Computed values

Ru2CoZr3 (P4/mmm) was studied in r2SCAN, where its size of the Ru NMR quadrupolar coupling CQ equals 3.22 MHz and its highest nuclear quadrupole resonance frequency of ruthenium equals 0.967 MHz.
SrPd9Sb2 (I41/amd) was studied in r2SCAN, where its size of the Sb NMR quadrupolar coupling CQ equals 127 MHz and its highest nuclear quadrupole resonance frequency of antimony equals 36.5 MHz.